- an extra Co atom in borophosphosilicate glass with three B and two P to 14 Si, Fermi level at mid-gap: DD-PBE0 on r²SCAN geometries (remark: not checked against measurements; the glass is a bond-switching model) most stable charge state 2 e
- GaSb [F-43m], Si on Sb's site at the Ga core of the 90° Shockley partial, Burgers vector 1/6⟨112⟩, line along ⟨110⟩, glide plane (111), core structure: glide set, with the double-period reconstruction, one defect per 17.3 Å of line: HSE06 on r²SCAN geometries (remark: not checked against measurements; an electronic state is unsure) most stable charge state (at the core, Fermi level at mid-gap) -1 e, most stable charge state (in the bulk, Fermi level at mid-gap) -1 e